Computed values

* Sn5GeC6 (space group P31m, No. 157): GGA-PBEsol electron effective mass 0.13 m_e
* Mg2PCl (space group P3m1), (11-20) surface, 11.9 Å film: HSE06@PBE ionization potential 5.50 eV